formula & symmetry & case & method & remark & result \\
\hline
cassiterite (tin(IV) oxide) & - & zinc substitutional on tin (ZnSn), charge +2, spin 2, about C2v symmetry, nucleus: Sn with 6 O at 2.02 to 2.19 Å, 3.72 Å from the atom with the most spin, mean of 4 alike & hybrid DFT (HSE06) & a lower, rearranged state exists; the isotropic part lacks core polarization & isotropic ¹¹⁹Sn hyperfine coupling a 30.1 MHz; axial ¹¹⁹Sn hyperfine coupling b (A∥ = a + 2b) 1.28 MHz \\
a bilayer of ZrSSe (S-Zr-Se from the bottom) on ZrSSe (Se-Zr-S from the bottom) in AcB CaB stacking & - & sites lettered from the bottom, anions in capitals & r2SCAN+rVV10 & not checked against measurements & interlayer spacing between the facing atomic planes 3.070 Å; electrostatic potential step (vacuum above minus below) -6.9 mV; interlayer shear mode of rigid layers 14.4 cm-1; interlayer breathing mode of rigid layers 33.6 cm-1; mean electrostatic potential at the upper layer's atoms minus the lower's -2.1 mV; electron transfer from the lower layer to the upper 0.24 ×10¹² cm⁻² \\
MoP (molybdenum monophosphide) & P-6m2 & lithium substitutional on molybdenum (LiMo), rich limits from the elemental reference phases or the onset of spontaneous vacancy formation, neglecting secondary compound phases & optB86b-vdW on r2SCAN geometries & not checked against measurements & solution energy (Mo-rich, Li from bulk Li) 1.06 eV; solution energy (P-rich, Li from bulk Li) -0.31 eV \\
gas-phase dissociative electron attachment e⁻ + SeMe(OtBu) → SeMe + OtBu⁻ & - & - & CCSD(T)//ωB97X-D3(BJ) & not checked against measurements & thermochemical threshold energy at 0 K 0.50 eV \\
rocksalt magnesium monoxide & - & gallium–titanium defect pair (GaMg–TiMg), charge 0, spin 1/2, about C2v symmetry, nucleus: O with 4 Mg at 1.90 to 2.15 Å and 1 Ti at 2.05 Å, 2.05 Å from the atom with the most spin, mean of 2 alike & DD-PBE0 on HSE06 geometries & this charge is never the stable one & isotropic ¹⁷O hyperfine coupling a 20.4 MHz; axial ¹⁷O hyperfine coupling b (A∥ = a + 2b) 3.13 MHz; quadrupole coupling eQVzz/h of ¹⁷O 3.07 MHz; net spin on the atom (in its Voronoi cell) 0.005 electrons \\
amorphous InZnO_x (In/Zn = 1/1) & - & O atom (bonded to 1 In and 3 Zn; 2.64 Å from the defect) at an O vacancy (charge 0; the missing O was bonded to 2 In and 2 Zn; nearest metals In at 1.4 Å, Zn at 1.7 Å, In at 2.6 Å, Zn at 2.7 Å and Zn at 3.0 Å) & DFT (r2SCAN) & such values missed their lab check; a learned potential made the glass; it may ionize in a larger cell & quadrupole coupling C_Q of ¹⁷O -1.96 MHz; field-gradient asymmetry η 0.28 \\
Al(EtCp)(CH3) adsorbed on Al-terminated Ni2Al3(10-11) & - & - & rev-vdW-DF2 & an adsorbate's ring lies on the surface, and has nearly left its metal & shortest bond from adsorbate Al to surface Al 2.56 Å; shortest bond from adsorbate C to surface Al 2.03 Å; longest Al-C bond length within the adsorbate 2.11 Å; longest C-C bond length within the adsorbate 1.56 Å \\
elementary step Co(CH2CHCH2)(CO)2* → Co(CH2CHCH2)(CO)* + CO* on CoSi2(110) with mixed Co/Si termination & - & - & harmonic transition-state theory on r2SCAN+rVV10//rev-vdW-DF2 & the same calculation in rev-vdW-DF2 missed its lab check on barriers; the saddle is mainly another motion than the bond's breaking & log10 of the forward rate constant in s⁻¹ (200 °C) 6.5; log10 of the forward rate constant in s⁻¹ (300 °C) 7.6; log10 of the forward rate constant in s⁻¹ (400 °C) 8.4; log10 of the backward rate constant in s⁻¹ (300 °C, per site at unit coverages) 3.3 \\
4H-carborundum & P6_3mc & boron–boron defect pair (BC–BC), polytype 4H, defect charge 0, C position with 4-fold Si coordination at 1.89 Å & DFT (r2SCAN) & - & Bader charge of C (one atom 4.0 Å from the defect's centre) -2.72 e; Bader charge of C (mean over 2 atoms 4.1 Å from the defect's centre) -2.73 e; Bader charge of C (mean over 2 atoms 4.6 Å from the defect's centre) -2.67 e \\
near-interface Ge dangling bond backed by three Ge, GeO2 on Ge(111) & - & 1.0 Å into the Ge from interface 1, total charge 0, reaction: Ge• + H2 → Ge-H + H & DFT (r2SCAN) & one path at one site in one model; the released atom ends up bonded, not free; may include a change elsewhere in the stack; the reactants have a lower arrangement; only H's modes are counted; not checked against measurements & zero-point correction to the forward barrier (with hydrogen) -0.106 eV; zero-point correction to the forward barrier (with deuterium) -0.075 eV; zero-point correction to the reverse barrier (with hydrogen) -0.110 eV; zero-point correction to the reverse barrier (with deuterium) -0.078 eV; zero-point correction to the reaction energy (with hydrogen) 0.004 eV; zero-point correction to the reaction energy (with deuterium) 0.003 eV \\
elementary step Ir(hfac)* + H* → Ir* + Hhfac* on the Ir(100) surface & - & Hhfac: hexafluoroacetylacetone (enol), hfac: hexafluoroacetylacetonate & RPBE//rev-vdW-DF2 & this method puts whole depositions too far uphill & reaction energy (each species adsorbed separately) -0.13 eV \\
aqueous conversion of [Ta(C3H4O3)(OH)4]⁻ (distorted octahedral, singlet, ligand bound by 1 alcohol O and 1 carboxyl O) to [TaO(C3H4O3)(OH)2]⁻ (square pyramidal, singlet, ligand bound by 1 alcohol O and 1 carboxyl O) & - & balanced by liquid water; ligand, in any protonation state: L-lactate & ωB97M-V/SMD//B3LYP-D4 with no outer waters & not checked against measurements & standard Gibbs energy change at 25 °C 14.7 kJ/mol \\
SiH2I2* → SiH2I* + I* on a CoSi(100) slab (Co/Si-terminated) with a preadsorbed Cp coverage of 1.9 nm⁻² & - & lateral cell area: 1.56 nm² & harmonic transition-state theory on r2SCAN+rVV10//rev-vdW-DF2 & the same calculation in rev-vdW-DF2 missed its lab check on clean surfaces' barriers; it may split as it lands; the barrier may be too high, as the path starts above the reactants' lowest state; the slab's lower magnetic state isn't used & log10 of the forward rate constant in s⁻¹ (200 °C) 5.1; log10 of the forward rate constant in s⁻¹ (300 °C) 6.4; log10 of the forward rate constant in s⁻¹ (400 °C) 7.3 \\
Cu (copper) & Fm-3m & ordered alloy with Pd substituting for 1 of 16 Cu atoms, charge-neutral Cu15Pd supercell (Im-3m) & DFT (PBEsol) & - & mean lattice constant a (of the host's cell) 3.587 Å \\
an adatom of Ni on free-standing monolayer PdS2 (pentagonal) & - & - & rev-vdW-DF2 & depends on the cell's size; not checked against measurements & binding energy of the free neutral atom to the sheet (positive if bound) 3.48 eV \\
reaction ScCp2Cl* + Si* → ScCp2* + SiCl* on Sc/Si-terminated ScSi(010) (axes c < a < b) & - & - & optB88-vdW//rev-vdW-DF2 & this method puts whole depositions too far uphill; a bond is so stretched that an adsorbate may be little more than its pieces & reaction energy (each species adsorbed separately) 1.12 eV \\